Computed values

CaZr8Mo4Sn3B20 in P-3m1 | r2SCAN | density 6.51 g/cm³ | energy above competing phases 72 meV/atom | cohesive energy 6.44 eV/atom | states at Fermi level 0.21 per eV per atom
ZrGeSi(110) surface in Fdd2 | r2SCAN | work function 4.01 eV
Li4Mn2V3Sb3O16 in Cm | r2SCAN+U | density 4.78 g/cm³ | energy above competing phases 67 meV/atom
TaReSi4 in P6422 | r2SCAN | density 9.81 g/cm³ | energy above competing phases 87 meV/atom | cohesive energy 6.03 eV/atom